{"formula": "InGaZnO4 in the amorphous state", "case": "O atom (bonded to 3 In, 1 Ga and 1 Zn; 3.89 Å from the defect) at interstitial H (charge +1; as a hydroxyl; nearest metals Zn at 2.2 Å, Ga at 2.4 Å, In at 2.7 Å, Ga at 2.8 Å and In at 2.9 Å)", "xc": "LAK on r2SCAN geometries", "remark": "such values missed their lab check; a learned potential made the glass", "quadrupole coupling C_Q of ¹⁷O [MHz]": 0.89}
{"formula": "amorphous oxide with a metal composition of In:Ga:Zn = 2:2:1", "case": "O atom (bonded to 2 In, 1 Ga and 1 Zn; to 1 In, 1 Ga and 2 Zn without the defect; 3.22 Å from the defect) at interstitial H (charge +1; as a hydroxyl; nearest metals In at 2.5 Å, In at 2.7 Å, In at 2.7 Å, In at 2.7 Å and Zn at 2.7 Å)", "xc": "LAK on r2SCAN geometries", "remark": "such values missed their lab check; a learned potential made the glass; includes a lasting rearrangement of the glass", "quadrupole coupling C_Q of ¹⁷O [MHz]": -3.02}